{"formula": "Co3MnNi2Pt2", "sg": "P-4m2, tetragonal", "case": "under 8 GPa", "xc": "DFT (r2SCAN)", "electronic DOS in a window of about ±0.2 eV centered on the Fermi energy [states/eV per atom]": 0.550, "spin polarization P close to the Fermi level [%]": -50.19, "maximum atom-resolved spin moment [μ_B]": 3.695}
{"formula": "CrFe2Ru", "sg": "I4/mmm", "xc": "DFT (LDA)", "magnetic moment per atom [μB/atom]": 0.2}